Calculated properties

HSE06 ΔSCF on r2SCAN geometries run on InGaZnO4 [P2/m], complex of a magnesium substitutional on zinc and a lithium substitutional on zinc, Ga and Zn ordered in rows, charge -1, atom: O with 2 Ga at 1.87 Å, 1 Li at 2.03 Å and 1 Mg at 2.15 Å, 2.0 Å from the defect (remark: such values missed their lab check) finished: O 1s core-level shift relative to the same site in the perfect crystal = -0.64 eV, O 1s binding energy minus its site-averaged value in the defect-free lattice = -0.37 eV